Computed values

| Formula | Space group | Case | Theory | Remark | Result |
|---|---|---|---|---|---|
| clean wurtzite ZnO(10-10) | - | N atom (in C2H6N; bonded to 2 C, and to 2 Zn of the surface) of the adsorbed product of the step ZrCp(NMe2)3 → Zr(C5H5)(NMe2)2* + NMe2*, coverage 0.75 per nm² | HSE06 ΔSCF on r2SCAN+rVV10 geometries | not checked against measurements; the product may have lower forms | shift in N 1s binding energy from N bonded to 2 C and Zr in gas-phase ZrCp(NMe2)3 (mean over 3 atoms) 0.00 eV |
| Cu2O | Pn-3m | N on O's site next to Zn on Cu's site, charge 0, atom: N with 3 Cu at 1.82 Å and 1 Zn at 1.83 Å, part of the defect | HSE06 ΔSCF on r2SCAN geometries | such values missed their lab check | N 1s core-level binding energy shift relative to substitutional N on the O site in charge state -1 1.07 eV |
| (111)-oriented TiN with O on every N site of the next growth layer and H attached to one of every three such O atoms | - | N atom (in C12H35HfN4; bonded to 2 C and Hf) of reacted Hf(NEtMe)4 (turned into C12H35HfN4 (with H3 from the slab, on O)), coverage 0.62 per nm² | PBEsol ΔSCF on r2SCAN+rVV10 geometries | not checked against measurements; an idealized termination; other products may be lower; the hole is probably overscreened in this small cell; a charge-transfer final state, so the main line may lie higher | core-level N 1s binding-energy shift (relative to N bonded to 2 C and Hf in gaseous Hf(NEtMe)4, after adding the adsorbate-free surface's work function) 0.21 eV |
| hydroxylated monoclinic HfO2(-111), with 2.3 terminal OH, 2.3 bridging OH and 2.3 H2O per nm² | - | N atom (in C8H24N4Ta; bonded to 2 C and Ta, and to Hf of the surface) of the adsorbed product of the step O-H* + Ta(NMe2)5 → O-Ta(NMe2)4* + HNMe2, coverage 0.76 per nm² | r2SCAN ΔSCF on r2SCAN+rVV10 geometries | not checked against measurements; the product may have lower forms | N 1s core-level shift vs. N bonded to 2 C and Ta in gas-phase Ta(NMe2)5, averaged over 5 such atoms -0.46 eV; initial-state term of the N 1s BE shift, ref. N bonded to 2 C and Ta in gaseous Ta(NMe2)5 (average of 5 such atoms) 0.51 eV; ΔE_FS, final-state part of the N 1s CLS referenced to N bound to 2 C and Ta in gaseous Ta(N(CH3)2)5, mean of 5 such atoms -0.97 eV |
| dimerized Si(100) (2×1) fully covered by OH/H pairs, one per dimer, with the OH groups in line along one side of the row | - | N atom (in a molecule with no bond to the surface; bonded to C and N; accepting an H bond from O) of intact adsorbed 1,2,4-triazole, coverage 0.85 per nm² | r2SCAN ΔSCF on r2SCAN+rVV10 geometries | not checked against measurements; the surface is metastable, as it has a lower form | core-level N 1s binding-energy shift (relative to N bonded to C and N in gaseous triazole) -1.15 eV; initial-state part of the N 1s shift (relative to N bonded to C and N in gaseous triazole) 0.37 eV; final-state (screening) part of the N 1s shift (relative to N bonded to C and N in gaseous triazole) -1.52 eV |
| Al2O3 on (0001) GaN | - | N atom (bonded to 1 N at 1.26 Å and 2 Ga at 2.02 to 2.08 Å; 1.6 Å from the defect's centre; 5.7 Å into the GaN from the interface at the N face (000-1) of GaN) at a Ga vacancy (charge +3; 4.2 Å into the GaN from the interface at the N face (000-1) of GaN) in a stack | PBEsol ΔSCF on HSE06 geometries | atoms' shifts narrowly missed their lab check; one small model of the interface; the glass has partly ordered; atoms move off their sites; not converged with the cell's size | E_B(N 1s) − ⟨E_B⟩(N 1s inside defect-free GaN) 2.29 eV; ΔE_init(N 1s) relative to the mean binding energy inside defect-free GaN 2.52 eV |
| clean (111) surface of rhodium | - | N atom (bonded to 3 C and Al) of intact adsorbed AlH3(NMe3), coverage 1.01 per nm² | PBEsol ΔSCF on r2SCAN+rVV10 geometries | not checked against measurements; partly dissociated, with a bond stretched by over 18%; the hole is probably overscreened in this small cell | core-level N 1s binding-energy shift (relative to N bonded to 3 C and Al in gaseous AlH3(NMe3), after adding the adsorbate-free surface's work function) 0.79 eV |
| SiO2 on Si3N4 | - | N atom (bonded to 3 Si at 1.66 to 1.80 Å; 2.6 Å from the defect's centre; 4.0 Å into the amorphous Si3N4 from the interface) at interstitial O (charge -2; 3.2 Å into the amorphous Si3N4 from the interface) in a stack | r2SCAN ΔSCF on HSE06 geometries | atoms' shifts narrowly missed their lab check; one small model of the interface; not converged with the cell's size | E_B − ⟨E_B⟩ for N 1s (average taken inside the amorphous Si3N4 without the defect) -1.33 eV |
| wurtzite GaN | P6_3mc, No. 186 | (B(Ga)–S(N)) defect complex, charge +1, atom: N with 1 B at 1.59 Å and 3 Ga at 1.99 to 2.03 Å, 1.6 Å from the defect | r2SCAN ΔSCF | such values missed their lab check | ΔBE(N 1s) vs. defect-free bulk 0.72 eV; N 1s initial-state CLS vs. defect-free bulk 0.71 eV; core-hole screening component of the nitrogen 1s XPS chemical shift vs. the defect-free crystal 0.01 eV |
| h-BN | P63/mmc | Be on B's site next to a vacancy of N, at the measured lattice, charge 0, atom: N with 2 B at 1.40 to 1.42 Å and 1 Be at 1.56 Å, 1.6 Å from the defect | PBEsol ΔSCF on r2SCAN geometries | such values missed their lab check | ΔBE(N 1s) vs. defect-free bulk -1.32 eV |
| SiO2 on (1-100) GaN | - | N atom (bonded to 1 Si at 1.76 Å and 3 Ga at 1.92 to 2.02 Å; 2.0 Å from the defect's centre; 0.9 Å into the GaN from the interface) at a Ga dangling bond (backed by three N) (charge 0; spin moment 1 μB; 0.6 Å into the GaN from the interface) in a stack | PBEsol ΔSCF on HSE06 geometries | atoms' shifts narrowly missed their lab check; one small model of the interface; the mean of any spin-split line | E_B(N 1s, with defect) − E_B(N 1s, same atom without defect) -0.06 eV |
| bare (001) surface of C54-TiSi2 | - | N atom (bonded to 2 C and Ta; N-C 1.43 to 1.45 Å, N-Ta 2.04 Å; one of 4 alike) of intact adsorbed Ta(NMe2)5, coverage 0.64 per nm² | PBEsol ΔSCF on r2SCAN+rVV10 geometries | not checked against measurements; the thin slab distorts; the surface is metastable, as it has a lower form; at best metastable, as a reacted form is lower; the hole is probably overscreened in this small cell | core-level N 1s binding-energy shift (relative to N bonded to 2 C and Ta in gaseous Ta(NMe2)5, a mean over 4 such atoms, after adding the adsorbate-free surface's work function) -0.49 eV |
| Ir(111), with a quarter layer of O in fcc hollows (2×2) | - | N atom (bonded to 2 C and Zr; N-C 1.37 to 1.45 Å, N-Zr 2.15 Å; one of 2 alike) of intact adsorbed ZrCp(NMe2)3, coverage 0.98 per nm² | PBEsol ΔSCF on r2SCAN+rVV10 geometries | not checked against measurements | core-level N 1s binding-energy shift (relative to N bonded to 2 C and Zr in gaseous ZrCp(NMe2)3, a mean over 3 such atoms, after adding the adsorbate-free surface's work function) 0.33 eV |
| clean (0001) surface of cobalt | - | N atom (in C5H16NSi2; bonded to H and 2 Si, and to Co of the surface) of reacted SiMe3(NHSiMe3) (split into C5H16NSi2 (on Co) and CH3 (on Co)), coverage 0.68 per nm² | PBEsol ΔSCF on r2SCAN+rVV10 geometries | not checked against measurements; other products may be lower | core-level N 1s binding-energy shift (relative to N bonded to H and 2 Si in gaseous SiMe3(NHSiMe3), after adding the adsorbate-free surface's work function) -0.17 eV |
| slab of GaN with Si3N4-covered polar faces | - | N atom (bonded to 4 Si at 1.77 to 1.96 Å; 3.4 Å from the defect's centre; 3.6 Å into the amorphous Si3N4 from the interface at the Ga face (0001) of GaN) at an N vacancy (charge +3; 5.3 Å into the amorphous Si3N4 from the interface at the N face (000-1) of GaN) in a stack | r2SCAN ΔSCF on HSE06 geometries | atoms' shifts narrowly missed their lab check; one small model of the interface; includes a wider rearrangement of the stack; includes this model's interface dipole | E_B(N 1s) − ⟨E_B⟩(N 1s inside defect-free GaN) 2.28 eV |
| hydroxylated β-Ga2O3(010), with 5.8 terminal OH and 5.8 bridging OH per nm² | - | N atom (in NH2; bonded to 2 H, and to Ga of the surface; accepting an H bond from O) of the adsorbed product of the step OH* + NH3 → NH2* + H2O, coverage 0.73 per nm² | r2SCAN ΔSCF on r2SCAN+rVV10 geometries | not checked against measurements; the product may have lower forms | N 1s BE shift from N with 3 bonded H neighbors in NH3 vapor -2.39 eV; N 1s BE shift, initial-state part (reference: N bonded to 3 H in gas-phase NH3) 0.22 eV; final-state effect on the N 1s core-electron binding energy shift from N bonded to 3 H in gaseous NH3 -2.61 eV |
| AlN(10-10), with one NH2 on each top Al and one H on each top N | - | N atom (in C2H8AlN2; bonded to 2 H and N; accepting an H bond from N) of the adsorbed product of the step N-AlEt2* + N2H4 → N-AlEt(NHNH2)* + C2H6 (earlier: AlEt3 monomer binds at N-H and loses Et as C2H6), coverage 1.08 per nm² | HSE06 ΔSCF on r2SCAN+rVV10 geometries | not checked against measurements; the product may have lower forms | N 1s core-electron binding energy shift (ΔCEBE) relative to N bound to 2 H and N in an isolated N2H4 molecule -1.92 eV |
| Ru(0001) with one fcc-bound H atom per top-layer Ru atom | - | N atom (in C12H31MoN4, which has no bond to the surface; bonded to H, 2 C and Mo) of reacted Mo(NtBu)2(NMe2)2 (turned into C12H31MoN4 (with H from the slab, with no bond to the surface)), coverage 0.63 per nm² | r2SCAN ΔSCF on r2SCAN+rVV10 geometries | not checked against measurements; other products may be lower; a charge-transfer final state, so the main line may lie higher | core-level N 1s binding-energy shift (relative to N bonded to 2 C and Mo in gaseous Mo(NtBu)2(NMe2)2, after adding the adsorbate-free surface's work function) 2.69 eV; final-state (screening) part of the N 1s shift (relative to N bonded to 2 C and Mo in gaseous Mo(NtBu)2(NMe2)2, after adding the adsorbate-free surface's work function) -1.14 eV |
| hydroxylated hexagonal La2O3(0001), with 10.0 OH per nm² | - | N atom (in C8H20N2OTa; bonded to C and Ta; accepting an H bond from O) of the adsorbed product of the step O-Ta(NtBu)(NEt2)2* + H2O → O-Ta(NtBu)(NEt2)(OH)* + HNEt2 (earlier: Ta(NtBu)(NEt2)3 binds at O-H and loses NEt2 as HNEt2), coverage 0.83 per nm² | PBEsol ΔSCF on r2SCAN+rVV10 geometries | not checked against measurements; one of several forms of this termination; the surface is metastable, as it has a lower form; the product may have lower forms; a little less sure, as it converged slowly | core-level N 1s binding-energy shift (relative to N bonded to C and Ta in gaseous Ta(NtBu)(NEt2)3) -1.72 eV |
| pristine MgO(100) | - | N atom (bonded to 2 C and Si, and to Mg of the surface; one of 2 alike) of intact adsorbed SiH2(NEt2)2, coverage 0.57 per nm² | PBEsol ΔSCF on r2SCAN+rVV10 geometries | not checked against measurements | N 1s ΔE_B vs. gas-phase BDEAS N bonded to 2 C and Si -0.86 eV |
| pristine GaAs(110) | - | N atom (bonded to 2 H and N, and to Ga of the surface) of intact adsorbed N2H4, coverage 0.74 per nm² | r2SCAN ΔSCF on r2SCAN+rVV10 geometries | not checked against measurements | N 1s core-electron binding energy shift (ΔCEBE) relative to N bound to 2 H and N in an isolated N2H4 molecule -0.17 eV; initial-state N 1s binding energy shift with respect to N bound to 2 H and another N in gaseous N2H4 2.71 eV; core-hole screening contribution to the N 1s binding energy shift with respect to N bound to 2 H and another N in gaseous N2H4 -2.88 eV |
| Si3N4 film on the Si(001) substrate | - | N atom (bonded to 3 Si at 1.71 to 1.83 Å; 3.1 Å from the defect's centre; 0.4 Å into the Si from the interface) at an N vacancy with added 2 F (charge +1; 0.2 Å into the Si from the interface) in a stack | HSE06 ΔSCF | atoms' shifts narrowly missed their lab check; one small model of the interface | E_B(N 1s, with defect) − E_B(N 1s, same atom without defect) 0.60 eV |
| bare (0001) surface of α-Al2O3 | - | N atom (bonded to 2 C and Si, and to Al of the surface; one of 2 alike) of intact adsorbed SiH2(NMe2)2, coverage 0.73 per nm² | r2SCAN ΔSCF on r2SCAN+rVV10 geometries | not checked against measurements; partly dissociated, with a bond stretched by over 18%; a bond of the surface opens | core-level N 1s binding-energy shift (relative to N bonded to 2 C and Si in gaseous SiH2(NMe2)2) -0.25 eV; initial-state part of the N 1s shift (relative to N bonded to 2 C and Si in gaseous SiH2(NMe2)2) 0.71 eV; final-state (screening) part of the N 1s shift (relative to N bonded to 2 C and Si in gaseous SiH2(NMe2)2) -0.96 eV |
| HfSiO4 | I4_1/amd, No. 141 | (N(O)–Si(Hf)) defect complex, charge +1, atom: N with 1 O at 1.52 Å and 2 Si at 1.80 to 1.86 Å, part of the defect | HSE06 ΔSCF on r2SCAN geometries | such values missed their lab check | N 1s core-level binding energy shift relative to substitutional N on the O site in charge state -1 4.61 eV |
| α-cristobalite SiO2(101) slab with single (Q3) silanols at a coverage of 4.9 nm⁻² | - | N atom (in a molecule with no bond to the surface; bonded to H and 2 C; accepting an H bond from O) of intact adsorbed HNEt2, coverage 0.61 per nm² | r2SCAN ΔSCF on r2SCAN+rVV10 geometries | not checked against measurements; at best metastable, as a reacted form is lower | core-level N 1s binding-energy shift (relative to N bonded to H and 2 C in gaseous HNEt2) 0.77 eV; initial-state part of the N 1s shift (relative to N bonded to H and 2 C in gaseous HNEt2) 1.57 eV; final-state (screening) part of the N 1s shift (relative to N bonded to H and 2 C in gaseous HNEt2) -0.80 eV |